First-principles data

An In atom (bonded to 4 O; to 5 O without the defect; 2.35 Å from the defect) at an O vacancy holding one H (charge +1; as H on metal; the missing O was bonded to 2 In, 1 Ga and 1 Zn; nearest metals In at 2.0 Å, Zn at 2.1 Å, In at 2.4 Å, Ga at 3.0 Å and Ga at 3.3 Å) in amorphous multicomponent oxide with In, Ga and Zn cations in a mole ratio of 1:3:2 was studied in LAK on r2SCAN geometries (remark: such values missed their lab check, which had only other elements; a learned potential made the glass), where its QCC C_Q for In-115 equals 250 MHz.
the gas-phase dissociative ionization e⁻ + PH(NEt2)2 → PH(NEt2)⁺ + NEt2 + 2 e⁻ was studied in B2GP-PLYP-D3(BJ)//ωB97X-D3(BJ) (remark: not checked against measurements), where its thermodynamic threshold (T = 0 K) equals 9.20 eV.